First-principles data

r2SCAN+rVV10 predicts that Hf2NBr2 in #164 has a magnetic moment of 0.0 μB/atom.